DFT results

hybrid DFT (HSE06) predicts that K2CrNp2S6 (No. 12) has a computed band gap Eg of 1.4 eV. DFT (r2SCAN) gives Ti6PtIn (No. 200) a computed band gap Eg of 0.0 eV. hybrid DFT (HSE06) gives Ba2AuI (R3m) a computed band gap Eg of 0.0 eV. DFT (r2SCAN) predicts that ScCo2Si3 (C2/m) has a computed band gap Eg of 0.0 eV. DFT (r2SCAN) predicts that TiCoRuSn (No. 216) has a computed band gap Eg of 0.0 eV. When PdSe (P42/m) is measured, the band gap is 0.2 eV (thermal gap). hybrid DFT (HSE06) gives PdSe (No. 135) a computed band gap Eg of 0.9 eV. hybrid DFT (HSE06) gives Ba6AgAu2N (R3) a computed band gap Eg of 0.0 eV. r2SCAN+U gives LaUO4 (No. 166) a computed band gap Eg of 1.5 eV. DFT (r2SCAN) gives NbVW2 (No. 71) a computed band gap Eg of 0.0 eV. DFT (r2SCAN) gives Pd4Pt7In (No. 2) a computed band gap Eg of 0.0 eV. hybrid DFT (HSE06) gives TmAgSn (No. 186) (remark: 4f levels left out) a computed band gap Eg of 0.0 eV. DFT (r2SCAN) predicts that Y2ZrIr3 (P63/mmc) has a computed band gap Eg of 0.0 eV. In experiments on SnSe0.8Te0.2 (alloy, Pnma), the optical gap is 0.6 eV (298 K, Te content approximately 20%, near solubility limit). hybrid DFT (HSE06) gives Sn5TeSe4 (C2/m) a computed band gap Eg of 0.0 eV. hybrid DFT (HSE06) gives YSb5O12 (No. 166) a computed band gap Eg of 4.7 eV. hybrid DFT (HSE06) predicts that Mn2N (No. 162) has a computed band gap Eg of 0.0 eV. DFT (r2SCAN) predicts that ScTiFe2 (No. 123) has a computed band gap Eg of 0.0 eV. hybrid DFT (HSE06) predicts that Rb2PaI2Br4 (No. 139) has a computed band gap Eg of 3.3 eV. hybrid DFT (HSE06) gives NH4InCl4 (I41/a) a computed band gap Eg of 5.1 eV. r2SCAN+rVV10 gives MgZnPo2 (No. 122) a computed band gap Eg of 1.0 eV. hybrid DFT (HSE06) predicts that Tl3LaY2Te6 (No. 12) has a computed band gap Eg of 1.1 eV. hybrid DFT (HSE06) gives La3AlO6 (No. 36) a computed band gap Eg of 5.8 eV. hybrid DFT (HSE06) gives TlCuOsCl6 (No. 5) a computed band gap Eg of 0.9 eV. hybrid DFT (HSE06) gives RbVWO6 (No. 149) a computed band gap Eg of 3.1 eV. r2SCAN+rVV10 predicts that Sn3SeS3 (No. 11) has a computed band gap Eg of 0.0 eV. hybrid DFT (HSE06) predicts that Os2OF8 (C2/m) has a computed band gap Eg of 3.1 eV. DFT (r2SCAN) gives Rh14CuAl (No. 123) a computed band gap Eg of 0.0 eV. hybrid DFT (HSE06) predicts that Ca2NdBiO6 (R3) (remark: 4f levels left out) has a computed band gap Eg of 3.7 eV. DFT (r2SCAN) predicts that Ta2W3Mo (No. 65) has a computed band gap Eg of 0.0 eV. hybrid DFT (HSE06) gives FrBiO3 (R-3) a computed band gap Eg of 2.3 eV. hybrid DFT (HSE06) gives C14H14AgClN4O6 (No. 15) a computed band gap Eg of 3.6 eV. hybrid DFT (HSE06) predicts that Na2CuCoF6 (No. 14) has a computed band gap Eg of 3.2 eV. hybrid DFT (HSE06) gives La3AuTe2 (C2/m) a computed band gap Eg of 0.0 eV.